{"formula": "C15 Co2Nb", "sg": "No. 227", "case": "+1% strain applied along the [111] axis", "xc": "r2SCAN", "remark": "without LO-TO splitting", "highest zone-center phonon frequency [cm⁻¹]": 356}
{"formula": "HfTi5C6", "sg": "P-3m1", "xc": "PBEsol", "remark": "without LO-TO splitting", "highest zone-center phonon frequency [cm⁻¹]": 723}
{"formula": "monoclinic BiSbAlS4I", "sg": "No. 8", "xc": "SevenNet-l3i5+D3(BJ) (machine-learned potential)", "remark": "without LO-TO splitting", "highest zone-center phonon frequency [cm⁻¹]": 354}
{"formula": "tetragonal Pd4TiMg3", "sg": "No. 123", "xc": "PBEsol", "remark": "without LO-TO splitting", "highest zone-center phonon frequency [cm⁻¹]": 296}
{"formula": "rhombohedral Na2RbP", "sg": "No. 166", "xc": "SevenNet-0 (machine-learned potential)", "remark": "doubtful: it relaxed to a cell whose proportions differ from the given one's by over 8%; without LO-TO splitting", "highest zone-center phonon frequency [cm⁻¹]": 229}
{"formula": "monoclinic RhTlLi2O4", "sg": "No. 10", "xc": "PBEsol", "remark": "without LO-TO splitting", "highest zone-center phonon frequency [cm⁻¹]": 485}
{"formula": "tetragonal ordered Mg0.5Cd0.5Se", "sg": "No. 122", "xc": "r2SCAN", "remark": "without LO-TO splitting", "highest zone-center phonon frequency [cm⁻¹]": 292}
{"formula": "Ru2AlSi", "sg": "Fm-3m", "case": "+0.5% uniaxial strain along [110]", "xc": "PET-OMat-S (machine-learned potential)", "remark": "without LO-TO splitting", "highest zone-center phonon frequency [cm⁻¹]": 343}
{"formula": "monoclinic ordered Mg0.5Zn0.5PbBr4", "sg": "No. 12", "case": "-1.5% strain applied along the [010] axis", "xc": "rVV10", "remark": "without LO-TO splitting", "highest zone-center phonon frequency [cm⁻¹]": 215}
{"formula": "trigonal NaKSbH", "sg": "No. 156", "xc": "PBEsol", "remark": "without LO-TO splitting", "highest zone-center phonon frequency [cm⁻¹]": 1587}
{"formula": "hexagonal SnTiScN", "sg": "No. 186", "xc": "MACE-MPA-0 (machine-learned potential)", "remark": "without LO-TO splitting", "highest zone-center phonon frequency [cm⁻¹]": 405}
{"formula": "antiperovskite SnSr3O", "sg": "No. 221", "case": "+2.4% equibiaxial strain in (001)", "xc": "PBEsol", "remark": "without LO-TO splitting", "highest zone-center phonon frequency [cm⁻¹]": 267}
{"formula": "rhombohedral Zn4BeS4Te", "sg": "No. 160", "xc": "r2SCAN", "remark": "without LO-TO splitting", "highest zone-center phonon frequency [cm⁻¹]": 592}
{"formula": "tetragonal Au2ZnCaBa", "sg": "No. 119", "xc": "PBEsol", "remark": "without LO-TO splitting", "highest zone-center phonon frequency [cm⁻¹]": 206}
{"formula": "omega-phase Nb", "case": "+3% strain applied along the [1-100] axis", "xc": "HSEsol", "remark": "without LO-TO splitting", "highest zone-center phonon frequency [cm⁻¹]": 203}
{"formula": "tetragonal Ga6ZnSiN8", "sg": "No. 111", "xc": "r2SCAN", "remark": "without LO-TO splitting", "highest zone-center phonon frequency [cm⁻¹]": 816}